With r2SCAN, we obtain for CaRh2Ge (P63/mmc) an atomic volume of 17.3 Å³ per atom.
With r2SCAN+rVV10, we obtain for Cs2AgErCl6 (#225) an atomic volume of 29.6 Å³ per atom.